DFT results

Compound, Symmetry, System, Functional, Remark, ⁷³Ge quadrupolar coupling constant [MHz], net unpaired spin inside the atomic Voronoi polyhedron [electrons]
alpha-quartz GeO₂, P3₁21, "substitutional nitrogen on the oxygen site neighboring substitutional yttrium on the germanium site, charge +1, spin 1/2, about C1 symmetry, nucleus: Ge with 3 O at 1.73 to 1.79 Å and 1 N at 1.89 Å, part of the defect, 1.89 Å from the atom with the most spin", r²SCAN on HSE06 geometries, "a lower, rearranged state exists", 26.8, 0.000